First-principles data

compound & case & functional & remark & result \\
\hline
free-standing Hf$_{0.5}$Zr$_{0.5}$O$_{2}$ slab (parent phase: polar orthorhombic Pca21, orientation: (010), cation layers: 8) & polar axis c, Hf and Zr in alternate planes, with 2 × (O replaced by 2 F) on each face per 27 Å² cell & HSE06 on r2SCAN+rVV10 geometries & this method missed its lab check; the k-mesh can miss a band edge & ionization energy from the bulk VBM averaged over both surfaces 8.58 eV \\
a free-standing (100) film of 4 cation layers cut from body-centred tetragonal (P42/mnm) GaN & indexed on a 5.5 × 5.5 × 3.2 Å cell, bare & HSE06 on r2SCAN+rVV10 geometries & not checked against measurements; the k-mesh can miss a band edge & ionization energy averaged over both surfaces 6.23 eV; χ (mean of both faces) 3.11 eV; calculated bandgap (counting any surface states) 3.12 eV \\
M-phase (P21/c) ZrO$_{2}$ ($\bar{1}$01) film with 8 layers of metal ions and vacuum on both sides & with 5 H2O taken up on each face per 35 Å² cell & r2SCAN+rVV10 & not checked against measurements; some molecules are loosely bound and turn easily; sensitive to the arrangement of H; the k-mesh can miss a band edge & ionization energy averaged over both surfaces 6.27 eV; χ (mean of both faces) 2.06 eV; calculated bandgap (counting any surface states) 4.21 eV \\
free-standing (11-20) film of 5 cation layers cut from hexagonal (P-3m1) La2O3 & indexed on a 3.9 × 3.9 × 6.1 Å cell, bare & one-shot HSE06 on r2SCAN+rVV10 orbitals and geometries & not checked against measurements; the k-mesh can miss a band edge & ionization energy averaged over both surfaces 4.79 eV; χ (mean of both faces) 0.87 eV; calculated bandgap (counting any surface states) 3.92 eV \\
isolated SnO$_{2}$(110) slab of 5 cation planes built from the α-PbO$_{2}$-like Pbcn phase & indexed on a 4.7 × 5.7 × 5.2 Å cell, bare & r2SCAN+rVV10 & not checked against measurements; the k-mesh can miss a band edge & ionization energy averaged over both surfaces 7.44 eV; χ (mean of both faces) 5.74 eV; calculated bandgap (counting any surface states) 1.70 eV \\
M-phase (P21/c) HfO$_{2}$ (100) film with 6 layers of metal ions and vacuum on both sides & with 2 × (O added as a peroxide) on each face per 27 Å² cell & HSE06 on r2SCAN+rVV10 geometries & not checked against measurements; the k-mesh can miss a band edge & ionization energy averaged over both surfaces 8.79 eV; χ (mean of both faces) 4.39 eV; calculated bandgap (counting any surface states) 4.41 eV \\
substrate-free film of 8 cation layers cut parallel to (11$\bar{2}$0) from a wurtzite-type ZnO crystal (P63mc) & bare & r2SCAN+rVV10 & not checked against measurements; the k-mesh can miss a band edge & ionization energy averaged over both surfaces 6.26 eV; χ (mean of both faces) 4.74 eV; calculated bandgap (counting any surface states) 1.53 eV \\
a free-standing (100) film of 6 cation layers cut from β (C2/m) Ga2O3 & indexed on a 12.2 × 3.0 × 5.8 Å cell, 2×1 cell, with 1 × (3 O replaced by 2 N) on each face per 35 Å² cell & one-shot HSE06 on r2SCAN+rVV10 orbitals and geometries & not checked against measurements; the k-mesh can miss a band edge & ionization energy averaged over both surfaces 7.25 eV; χ (mean of both faces) 4.61 eV; calculated bandgap (counting any surface states) 2.64 eV \\
unsupported (100) slab of rutile TiO$_{2}$ (space group P42/mnm) containing 6 cation layers & 2×2 cell, with 3 NH3 taken up on each face per 54 Å² cell & r2SCAN+rVV10 & not checked against measurements; sensitive to the arrangement of H; the k-mesh can miss a band edge & ionization energy averaged over both surfaces 5.01 eV; χ (mean of both faces) 2.49 eV; calculated bandgap (counting any surface states) 2.52 eV \\
free-standing HfO$_{2}$ slab (parent phase: polar orthorhombic Pca21, orientation: (001), cation layers: 6) & polar axis c, 1×2 cell, with 2 × (OH⁻ added on the positive face and H⁺ added on the negative face), doped with 1 La for Hf and 1 F for O per 52 Å² cell, dopants in the middle layers & one-shot HSE06 on r2SCAN+rVV10 orbitals and geometries & not checked against measurements; sensitive to the arrangement of H; the k-mesh can miss a band edge & ionization potential of the positively poled surface 7.68 eV; ionisation energy at the polarisation's negative face 7.72 eV; electron affinity E$_{vac}$ − E$_{C}$ on the side with positive bound polarization charge 2.17 eV; χ (P⁻ surface) 2.21 eV; calculated bandgap (counting any surface states) 5.51 eV \\
isolated GeO$_{2}$(110) slab of 3 cation planes built from the α-PbO$_{2}$-like Pbcn phase & indexed on a 4.3 × 5.3 × 4.8 Å cell, bare & one-shot HSE06 on r2SCAN+rVV10 orbitals and geometries & this method missed its lab check; the k-mesh can miss a band edge & ionization energy from the bulk VBM averaged over both surfaces 9.11 eV \\
free-standing HfO$_{2}$ slab (parent phase: polar orthorhombic Pca21, orientation: (001), cation layers: 6) & polar axis c, 1×2 cell, with 2 × (OH⁻ added on the positive face and H⁺ added on the negative face), doped with 1 Ba for Hf and 1 O vacancy per 52 Å² cell, dopants in the outermost cation layer at the polarization's positive face & r2SCAN+rVV10 & not checked against measurements; sensitive to the arrangement of H; the k-mesh can miss a band edge & ionization potential of the positively poled surface 6.71 eV; ionisation energy at the polarisation's negative face 5.40 eV; electron affinity E$_{vac}$ − E$_{C}$ on the side with positive bound polarization charge 2.95 eV; χ (P⁻ surface) 1.65 eV; calculated bandgap (counting any surface states) 3.76 eV \\
free-standing (101) slab of tetragonal (P42/nmc) HfO$_{2}$ with 6 cation layers & indexed on a 3.6 × 3.6 × 5.2 Å cell, 1×2 cell, bare, doped with 1 Si for Hf per 89 Å² cell, dopants in the second cation layer & one-shot HSE06 on r2SCAN+rVV10 orbitals and geometries & not checked against measurements; the k-mesh can miss a band edge & IP (surface near the dopants) 7.97 eV; ionisation potential of the surface furthest from the dopants 7.98 eV; χ (dopant-side surface) 1.86 eV; electron affinity (E$_{vac}$ − E$_{C}$), far face 1.87 eV; calculated bandgap (counting any surface states) 6.10 eV \\
a free-standing (100) film of 8 cation layers cut from rock salt (Fm-3m) MgO & at -2% biaxial strain, bare & one-shot HSE06 on r2SCAN+rVV10 orbitals and geometries & this method missed its lab check; the k-mesh can miss a band edge & ionization energy from the bulk VBM averaged over both surfaces 6.17 eV \\